Simulation summary

* diamond cubic Si in Fd3̄m, no. 227, fluorine–carbon defect pair (Fᵢ–Cᵢ), charge 0, spin 1/2, about Cs symmetry, nucleus: Si with 1 C at 1.85 Å and 3 Si at 2.34 to 2.46 Å, 1.85 Å from the atom with the most spin: PBEsol on HSE06 geometries (remark: sensitive to the k-mesh; the isotropic part lacks core polarization) isotropic ²⁹Si hyperfine coupling a 14.1 MHz, axial ²⁹Si hyperfine coupling b (A∥ = a + 2b) 0.37 MHz
* rock salt ZnO with Cd on 33.3% of the cation sites, stress-free, one quasi-random Zn32Cd16O48 cell: HSE06 on r2SCAN+rVV10 geometries (remark: the same calculation in r2SCAN+rVV10 missed its lab check) energy relative to the wurtzite phase 212.5 meV per formula unit
* baddeleyite-type HfO₂, molybdenum dopant on a hafnium site (Mo_Hf), charge +1, spin 1/2, about C1 symmetry, nucleus: Mo with 7 O at 1.89 to 2.26 Å, part of the defect and with the most spin: PBEsol on HSE06 geometries (remark: transition-metal guests' couplings missed their lab check; the orbital term is left out, and may be large) isotropic ⁹⁵Mo hyperfine coupling a 58.9 MHz, axial ⁹⁵Mo hyperfine coupling b (A∥ = a + 2b) -33.6 MHz
* InGaZnO₄ in the amorphous phase, 12 non-hydroxyl O atoms (those within 4 Å of the defect) at interstitial H (charge +1; as a hydroxyl; nearest metals Zn at 2.5 Å, Ga at 2.5 Å, In at 2.6 Å, Zn at 2.6 Å and In at 2.9 Å): DFT-r2SCAN (remark: not checked against measurements; a learned potential made the glass; includes a lasting rearrangement of the glass; without the cell's charged background, about 0.2 eV higher per unit of positive charge) mean initial-state O 1s binding-energy shift (relative to the same atoms without the defect) 0.02 eV
* reaction IrH(PF3)4(g) + 23/2 H2(g) → Ir(s) + 4 PH3(g) + 12 HF(g): CCSD(T) with measured sublimation enthalpies reaction enthalpy at 298 K 7.87 eV
* SbI₃ on the bare copper (111) surface, coverage 1.14 per nm², reacted: split into Sb (on Cu) and 3 × I (on Cu), 3 I-Sb bonds opened: r2SCAN+rVV10 nonlocal dispersion term of the adsorption energy -0.97 eV
* ZrO₂:Y,Ge (P21/c monoclinic), Y on 12.5% and Ge on 6.25% of cation sites, compensating vacancies on 3.12% of O sites, fully relaxed Zr₂₆Y₄Ge₂O₆₂ supercell, one special quasi-random structure: DFT-r2SCAN mean static permittivity (at fixed strain) 19.2, lowest principal static permittivity (at fixed strain) 16.8, middle principal static permittivity (at fixed strain) 19.6, highest principal static permittivity (at fixed strain) 21.2
* W in Im3̄m, no. 229, under uniaxial tension along [111], all other stress components relaxed: DFT-r2SCAN volume change (at 1% tensile strain) 0.4 %, volume change (at 2.5% tensile strain) 1.0 %, volume change (at 5% tensile strain) 2.0 %, volume change (at 7.5% tensile strain) 3.0 %, volume change (at 10% tensile strain) 4.0 %, volume change (at 12.5% tensile strain) 5.1 %
* CHCHCHC(CH)CHC on CN/Ru(0001) at a precoverage of 2.0 CN/nm², supercell area of 1.02 nm²: rev-vdW-DF2 shortest bond from adsorbate C to surface Ru 1.96 Å, shortest bond from adsorbate H to surface Ru 1.99 Å, longest C-C bond length within the adsorbate 1.48 Å, C-H bond length within the adsorbate 1.16 Å
* methylated amorphous SiO2 (a model of SiOCH), with 2.8 Si-CH3 and 1.4 OH per nm², reaction O-H* + SiH2(NEt2)2 → O-SiH(NEt2)2* + H2 (SiH2(NEt2)2 = bis(diethylamino)silane), 1.45 nm² cell: r2SCAN+rVV10 (remark: one patch of a glass that a learned potential made; the slab may have a lower form) H-H distance at the transition state (a bond that the reaction forms) 0.99 Å, Si-O distance at the transition state (a bond that the reaction forms) 2.05 Å, O-H distance at the transition state (a bond that the reaction breaks) 1.22 Å, Si-H distance at the transition state (a bond that the reaction breaks) 1.71 Å, lower bound on the transition state's imaginary frequency 1040 cm-1
* corundum (Al₂O₃), antimony dopant on an aluminum site (Sb_Al), total magnetization (μB): 1 for q = -3, 0 for q = -4, metastable minimum for q = -3: DD-r2SCAN (remark: one charge is never the lowest (negative U); an unsure charge correction; such values missed their lab check) relaxation energy (charge -3, from the geometry of charge -4) 1.47 eV, Huang Rhys factor (charge -3, from the geometry of charge -4) 41, effective phonon energy (charge -3, along the -3/-4 configuration coordinate) 29 meV, relaxation energy (charge -4, from the geometry of charge -3) 1.55 eV, Huang Rhys factor (charge -4, from the geometry of charge -3) 43, effective phonon energy (charge -4, along the -3/-4 configuration coordinate) 29 meV
* a-Si₃N₄ surface bearing 4.3 NH₂ groups and 4.3 NH groups per nm², reaction [CHO2]* + MoCl5 → Cl* + [CHO2]MoCl4 at a full inhibitor layer of HCOOH (bound by HCOOH + NH2* → CHO2* + NH3; 4.3 per nm²), less one molecule per cell,, surface cell area 1.16 nm², p = 10 Pa: transition-state theory on r2SCAN+rVV10 (remark: not checked against measurements; an unconfirmed saddle; its edge-sharing tetrahedra may be unusually reactive; one patch of a glass that a learned potential made; the slab has a lower form; with estimated vibrations) log10 of the prefactor of the reaction from the adsorbed state in s⁻¹ (400 °C) 13.2, log10 of the rate constant of the reaction from the adsorbed state in s⁻¹ (400 °C) -0.6
* Si₄O₅N₂ glass, one triplet O2 molecule: rev-vdW-DF2 on r2SCAN+rVV10 geometries (remark: not checked against measurements; a learned potential made the glass; the search can miss sites where the gas takes an electron or reacts) solution energy at the lowest site (from the free gas, negative if bound, median over 5 cells) -0.12 eV
* *Ti(NH)I₃ + *H → *Ti(NH)I₂ + *HI on the mixed N/Ti-terminated TiN(100) surface: rev-vdW-DF2 (remark: this method puts whole depositions too far uphill) reaction energy (each species adsorbed separately) 1.58 eV
* B segregated to the coincidence interface between Cu(111) and Ru(0001), one impurity atom per 0.72 nm², near-coincidence match of 13:12 surface cells, in-plane rotation 16.1°, misfit accommodated by straining the ruthenium -2.7% and -2.7%: RPBE (remark: not checked against measurements; an idealized interface, with no sites tried inside the Ru) segregation energy from an interstitial site in bulk Cu (negative if bound) (most stable site) -1.75 eV
* ZrO₂:Gd,Ge (P21/c monoclinic), Gd on 6.25% and Ge on 3.12% of cation sites, compensating vacancies on 1.56% of O sites, fully relaxed Zr₂₉Gd₂GeO₆₃ supercell, one special quasi-random structure: r2SCAN+rVV10 (remark: not checked against measurements) mean optical permittivity 4.78
* P6₃mc phase of ZnO with 2.08% of its zinc atoms replaced by tantalum (8.8×10²⁰ cm⁻³), neutral impurities periodically arranged on sites of 3m symmetry, undoped crystal's r2SCAN cell dimensions, no spin-orbit interaction: TASK on r2SCAN geometries (remark: the same calculation in HSE06 missed its lab check) calculated change in the band gap on doping (between the host-like band edges) 0.571 eV
* tetragonal (P42/nmc) HfO2 with Mg on 3.12% of the cation sites and compensating vacancies on 1.56% of the O sites, clamped to the polar phase's (001) plane at -1% biaxial strain, in its own lowest orientation, one quasi-random Hf31MgO63 cell: r2SCAN+rVV10 (remark: the tetragonal cell is distorted, and is tetragonal only on average) mean Bader charge of Mg 1.77 e, mean Bader charge of Hf 2.73 e, mean Bader charge of O -1.37 e
* ZrO₂:Zn (Pca2₁, 3.12% cation-site substitution, 1.56% of O sites vacant for charge balance), σ = 0, Zr₃₁ZnO₆₃ SQS (one configuration), lowest path found for P reversal of 32 f.u., no constraint on the path: DFT-PBEsol (remark: not checked against measurements) switching barrier 24.2 meV per formula unit
* Mo(C6H6)(CO) adsorbed on Mo(110): optB88-vdW//rev-vdW-DF2 (remark: the same calculation in rev-vdW-DF2 missed its lab check; close to its periodic image, so may depend on the cell's size) formation energy (against Mo(s), CH4(g), H2O(g) and H2(g)) 5.17 eV
* (Zn, Hf)-codoped w-GaN with Zn on 8.33% and Hf on 8.33% of cation sites, cell and ions relaxed to zero stress, one Ga₄₀Zn₄Hf₄N₄₈ SQS cell, single ferroelectric domain: r2SCAN+rVV10 (remark: not checked against measurements) elastic constant C11 330 GPa, elastic constant C12 139 GPa, elastic constant C13 109 GPa, elastic constant C33 336 GPa, elastic constant C44 86 GPa
* H₂(ads) on CoSi₂(111) with Si termination and a precoverage of 13.5 Si/nm², supercell area of 1.12 nm²: optB88-vdW//rev-vdW-DF2 (remark: the same calculation in rev-vdW-DF2 missed its lab check on clean surfaces) adsorption energy (negative if bound) -0.09 eV, change in adsorption energy from the clean surface (positive if weaker) -0.03 eV
* gas-phase dissociative ionization e⁻ + Me2C=CH2 → CH3C(CH)CH3 + H⁺ + 2 e⁻, parent molecule: isobutene: B2GP-PLYP-D3(BJ)//ωB97X-D3(BJ) (remark: this method's mean absolute error is over its lab check's limit) thermochemical threshold energy at 0 K 18.30 eV